Computed values

formula; space group; case; functional; remark; result
Ti3Si; Cmcm, #63; -; r2SCAN+rVV10; -; E_f -0.52 eV per atom
GaCoRuTa; P-42m, #111; -; DFT-HSE06; -; "density of states N(E) averaged over approximately EF ± 0.4 eV 0.220 states/eV per atom; spin polarization near EF 69.96 %; largest on-site spin moment 1.530 Bohr magnetons"
AlBSb2; R3m; +2.25% biaxial strain in the (10-10) plane; DFT-PBEsol; -; "density of states N(E) averaged over approximately EF ± 0.2 eV 0.075 states/eV per atom; mean in-plane stress σ∥ (positive = tensile) 3.206 GPa"
In2Bi2La2O; I4/mmm, #139; -; DFT-PBEsol; -; K0 47 GPa
Pd3La; P63/mmc, #194; -; MACE-MPA-0 (machine-learned potential); without LO-TO splitting; highest Γ-point phonon frequency 150 cm^-1
Al5SiS4; I4/m, #87; -; DFT-r2SCAN; doubtful: this method may have relaxed the cell to another structure than the given one; E_f -0.53 eV per atom
Sr2CN2H2; P-3m1, #164; -; DFT-HSE06; -; electron band mass 0.83 m_e
ScNi2Ga7; I4/mmm; -; DFT-PBEsol; -; E_f -0.47 eV per atom
alpha-CO; P213, #198; uniaxial strain ε = -1.2% along [001]; rev-vdW-DF2; -; calculated band gap 5.79 eV
NbNi; Pmma; -1.2% uniaxial strain along [001]; vdW-DF-C09; -; "density of states N(E) averaged over approximately EF ± 0.2 eV 1.127 states/eV per atom; Fermi-surface average of vF 2.963 10⁵ m/s"
Ga5Cd3Mg; Fmm2, #42; strained +3.6% in shear between [100] and [001]; DFT-HSE06; -; "density of states N(E) averaged over approximately EF ± 0.2 eV 0.326 states/eV per atom; ΔE vs. the undeformed cell 1.008 meV/atom; shearing stress 0.549 GPa"
ordered In0.6Al0.4P0.6Sb0.4; Imm2, #44; -; r2SCAN+D3(BJ); -; median of the energy distribution of optical transitions 4.152 eV